DFT results

With r²SCAN+rVV10, we obtain for monoclinic CdZn<sub>3</sub>O<sub>4</sub> (space group No. 8) a density ρ of 6.09 g cm⁻³, an energy above the lowest-energy combination of other phases of 37 meV atom⁻¹ and a cohesion energy of 3.74 eV/atom. With r²SCAN+rVV10, we obtain for the (103) surface of AcCuSb2 (space group I4/mmm) a work function of 3.5 eV.